DFT results

Calculations on a neutral Cu vacancy (16-fold site) in C15b ZrCu$_5$ (24-atom cell, Zr-rich) with PET-OMAD-S (machine-learned potential) yield a defect formation enthalpy ΔH$_f$ of 1.60 eV. Calculations on GeSi$_5$ (11-20) (space group P3m1, No. 156) (5.9 Å film, hydrogen-capped) with HSEsol yield an E$_{vac}$ − E$_{VBM}$ of 5.27 eV. With DFT (PBE), we obtain for ordered W$_{0.5}$Mo$_{0.5}$Sb (space group P-6m2, No. 187) a DOS near E$_F$ (about ±0.2 eV) of 0.515 states/eV per atom, a mean carrier speed at the Fermi energy of 4.985 10⁵ m/s, an arithmetic mean of the Voigt and Reuss shear moduli of 72.87 GPa, a polycrystalline Young's modulus (Hill) of 187.5 GPa, an elastic constant C$_{11}$ of 190.8 GPa and an elastic constant C$_{12}$ of 86.53 GPa. As measured, bulk GaAs (sphalerite, F-43m) has a band gap of 1.43 eV (at Γ). With HSE06@PBE, we obtain for the (110) surface of zinc-blende GaAs (space group F-43m) (4.1 Å film) a calculated direct band gap of 2.434 eV. In the lab, ZnO (P63mc) shows a formation enthalpy of -348.3 kJ/mol (zincite, 298 K). Calculations on zinc monoxide with DFT (PBEsol) (remark: doubtful: it includes the strain energy of another functional's geometry) yield a ΔE$_f$ of -1.48 eV per atom. With PET-OMat-S+D3(BJ) (machine-learned potential), we obtain for an I-on-Se substitution (site 1 of 3) in ordered InSe$_{0.75}$S$_{0.25}$ (space group P3m1, No. 156) (1 in 12) an energy of substitution of 0.40 eV. With PET-OMAD-S (machine-learned potential), we obtain for GeSc$_2$SeS$_3$ (space group Imm2, No. 44) a B$_0$ of 65 GPa. With DFT (PBEsol), we obtain for a Nb-on-Zr substitution in zirconium oxide (space group P4$_2$/nmc, No. 137) (1 in 8) a total spin magnetic moment of the cell of 1 μ_B and a maximum spin magnetic moment on a single atom of 0.435 μ_B. Calculations on YCu$_2$Er (1 1 0) (space group Fm-3m, No. 225) (4.8 Å film) with DFT (PBEsol) yield a mean distance to the closest neighbouring atom of 2.725 Å, a distance between the top and bottom atomic planes of the slab of 3.007 Å and a shortest interatomic distance of 2.711 Å. Calculations on the (10-10) surface of Nb2N3 (space group P-3m1) (10.4 Å film) with rev-vdW-DF2 yield a DOS near E$_F$ (about ±0.2 eV) of 0.313 states/eV per atom. Calculations on ordered In$_{0.5}$Ga$_{0.5}$AlO$_3$ (space group R3, No. 146) with PBE+D3 yield a ΔH$_{mix}$ relative to GaAlO$_3$ (R3c) and InAlO$_3$ (R3c) of 16.64 meV/atom. When MgO (Fm-3m) is measured, the mean surface energy is 1 J/m² (298 K, in vacuum or inert gas). Calculations on magnesium monoxide (1 1 0) (16.5 Å film) with rigid-ion Morse (force field) yield an E$_{surf}$ of 2.02 J m⁻². With DFT (PBE), we obtain for Hg$_2$AsI (11-20) (space group R3m, No. 160) (4.4 Å film) a conduction band minimum below the vacuum level of 3.37 eV. Calculations on CrB-type calcium monosilicide (0 0 1) (9.7 Å film) with DFT (PBE) yield a WF of 3.05 eV. With SevenNet-0 (machine-learned potential), we obtain for YGaPb (space group P-62m, No. 189) an arithmetic mean of the Voigt and Reuss shear moduli of 6.26 GPa, a polycrystalline Young's modulus (Hill) of 18.09 GPa, an elastic constant C$_{11}$ of 62.55 GPa, an elastic constant C$_{12}$ of 53.88 GPa, an elastic constant C$_{13}$ of 48.52 GPa and an elastic constant C$_{33}$ of 69.90 GPa. With LDA (VWN), we obtain for fct iron platinum (1 1 0) (7.6 Å film) a DOS near E$_F$ (about ±0.2 eV) of 1.149 states/eV per atom and a maximum spin magnetic moment on a single atom of 3.023 μ_B. With HSE06@PBE, we obtain for ordered Ga$_{0.5}$Al$_{0.5}$N (11-20) (space group R3m, No. 160) (7.8 Å film) a conduction band minimum below the vacuum level of 3.31 eV. Calculations on Nb3WS5Te3 (space group Cm) with PET-OMat-S (machine-learned potential) (remark: doubtful: it includes the strain energy of another functional's geometry) yield a ΔH$_{mix}$ relative to W$_4$S$_5$Te$_3$ (Cm) and Nb$_4$S$_5$Te$_3$ (Cm) of -0.486 meV/atom. Calculations on Cl substituting for S (site 2 of 4) in InGa3S4 (space group P3m1) (1 in 16) with PBE+D3(BJ) yield an energy of substitution of 0.54 eV. Calculations on NiAs-type scandium monotelluride (10-10) (space group P6$_3$/mmc, No. 194) (14.0 Å film) with DFT (PBEsol) yield an E$_{surf}$ of 0.72 J m⁻². With DFT (PBE), we obtain for ordered Mg$_{0.5}$Zn$_{0.5}$O (11-20) (space group R-3m, No. 166) (4.6 Å film) a conduction band minimum below the vacuum level of 4.15 eV. With PET-OMAD-S (machine-learned potential), we obtain for MoSiC$_2$ (space group P6$_3$mc, No. 186) a B$_0$ of 211 GPa. Calculations on YAlN$_2$ (11-20) (space group R3m, No. 160) (5.1 Å film) with DFT (PBE) yield a mean distance to the closest neighbouring atom of 1.958 Å, a distance between the top and bottom atomic planes of the slab of 3.724 Å and a shortest interatomic distance of 1.835 Å. With DFT (PBEsol), we obtain for the (001) surface of PtPd2 (space group I4/mmm) (17.8 Å film) a WF of 5.16 eV.